Simulation summary

Rh2PdIn3 [P-3m1, No. 164]; r²SCAN; nearest-neighbour bond length d(Rh–In) 2.76 Å; nearest-neighbour bond length d(Pd–In) 2.79 Å